crystal, case, functional, remark, IR intensity per cell summed over both in-plane directions [km/mol]
"SiO2(101) (α-cristobalite, 4.9 single silanols/nm²)", "band of the bend of OH bonded to Si (mixed with the Si-O stretch of OH bonded to Si; motion of the slab's own bonds; one mode per cell) at the reacting site before the step O-H* + Ir(EtCp)(cod) → O-Ir(cod)* + EtCpH (cod = 1,5-cyclooctadiene), 1.6 nm² per periodic cell", DFT-PBEsol, "not checked against measurements; rough, from few k-points", 110
β-Si3N4(0001) surface terminated with 6.0 NH2 and 6.0 NH per nm², "band of the twist of NH2 bonded to Hf and Si (mixed with the rock of NH2 bonded to Hf and Si; Si-N stretch of NH2 bonded to Si; the 2nd highest in wavenumber of 3 such; one mode per cell) at the reacting site after the step N-H* + HfBr4 → N-HfBr3* + HBr, 1.5 nm² per periodic cell", DFT-PBEsol, "not checked against measurements; the product may have lower forms; rough, from few k-points", 130